DFT results

WPtS₂Se₂ (P3m1) by rev-vdW-DF2 => density 8.221 g cm⁻³, mean NN distance 2.459 Å, cell parameter a 3.472 Å, cell parameter along the c axis 11.63 Å, average distance from the W site to its 6 nearest neighbors 2.519 Å
fcc Ca (Fm-3m) by DFT (PBE) => density 1.574 g cm⁻³, mean NN distance 3.910 Å, cell parameter a 5.530 Å, average distance from the Ca site to its 12 nearest neighbors 3.910 Å [experimental value: density = 1550 kg/m³ (α fcc, 298 K), a = 5.58 Å]
aluminum oxide (Al₂O₃) (P6₁) by DFT (PBE) => density 2.717 g cm⁻³, mean NN distance 1.772 Å, cell parameter a 5.593 Å, cell parameter along the c axis 13.80 Å, average distance from the O site to its 3 nearest neighbors 1.830 Å [experimental value: Al2O3 (phase not stated): density = 3.98 g/cm³]
CdSe (P3121) by DFT (PBEsol) => density 6.495 g cm⁻³, cell parameter a 4.166 Å [experimental value: CdSe (cadmoselite, wurtzite type, P63mc): density = 5.66 g/cm³ (X-ray density)]
lithium indium telluride (LiInTe₂) (Imma) by DFT (PBEsol) => density 5.977 g cm⁻³, mean NN distance 2.919 Å, cell parameter a 8.348 Å, length of lattice vector b 11.90 Å, cell parameter along the c axis 8.436 Å [experimental value: LiInTe2 (tetragonal, I-42d): density = 4.87 g/cm³]
Sc4Ga3AlN8 (Pm) by DFT (PBE) => density 4.238 g cm⁻³, mean NN distance 1.990 Å, cell parameter a 5.945 Å, length of lattice vector b 3.368 Å, cell parameter along the c axis 10.33 Å, conventional-cell β 90.06 degrees
potassium aluminum zirconium oxide (KAlZr₂O₆) (Amm2), starting from the monoclinic Cm structure by DFT (r2SCAN) => density 3.181 g cm⁻³, mean NN distance 1.962 Å, cell parameter a 7.306 Å, length of lattice vector b 5.697 Å, cell parameter along the c axis 8.641 Å, minimum distance from Al to any other atom 1.807 Å
Zr2NbGe6 (C222) by DFT (PBE) => density 7.436 g cm⁻³, mean NN distance 2.735 Å, cell parameter a 5.103 Å, length of lattice vector b 8.891 Å, cell parameter along the c axis 7.000 Å, average distance from the Zr site to its 10 nearest neighbors 2.887 Å
GeBi₂Sb₂Se₇ (P3m1) by rev-vdW-DF2 => density 6.578 g cm⁻³, mean NN distance 2.858 Å, cell parameter a 4.094 Å, cell parameter along the c axis 22.38 Å, Se-site bond distance averaged over the first neighbor shell 2.927 Å
Li8WO6 (R-3) by DFT (PBE) => density 4.247 g cm⁻³, mean NN distance 1.930 Å, cell parameter a 5.421 Å, cell parameter along the c axis 15.46 Å, average distance from the W site to its 6 nearest neighbors 2.082 Å
rock-salt TiC (Fm-3m), -0.75% biaxial strain in the (001) plane by DFT (PBEsol) => density 5.079 g cm⁻³, mean NN distance 2.131 Å, shortest C–neighbor distance in the first coordination shell 2.131 Å, distance from carbon to the furthest atom in its first coordination sphere 2.155 Å, lattice strain perpendicular to the (001) planes 0.358 % [experimental value: unstrained TiC (Fm-3m): density = 4.9 g/cm³ (whisker)]
C (Fd3̄m) by rev-vdW-DF2 => density 3.500 g cm⁻³, mean NN distance 1.547 Å, cell parameter a 3.572 Å, minimum distance from C to any other atom 1.547 Å [experimental value: density = 3.5 g/cm³ (diamond, CVD), a = 3.56 Å (diamond)]
yttrium bromide (YBr₃) (Pm3̄m) by DFT (PBE) => density 3.136 g cm⁻³, mean NN distance 2.792 Å, cell parameter a 5.583 Å, average distance from the Br site to its 2 nearest neighbors 2.792 Å [experimental value: YBr3 (FeCl3 type, R-3): density = 3.95 g/cm³]
ordered Cs₀.₅Rb₀.₅H (P4/mmm) by DFT (r2SCAN) => density 3.041 g cm⁻³, mean NN distance 3.108 Å, cell parameter a 4.395 Å, cell parameter along the c axis 6.231 Å, average distance from the Cs site to its 6 nearest neighbors 3.110 Å
Ba2ScTaO6 (P4/mmm), P4/mmm order with 33% unlike pairs by DFT (PBEsol) => density 7.171 g cm⁻³, mean NN distance 2.163 Å
lutetium yttrium aluminum oxide (LuYAl₂O₆) (P3̄m1) by DFT (PBE) => density 5.873 g cm⁻³, mean NN distance 1.941 Å, cell parameter a 3.430 Å, cell parameter along the c axis 11.48 Å, average distance from the Lu site to its 6 nearest neighbors 2.222 Å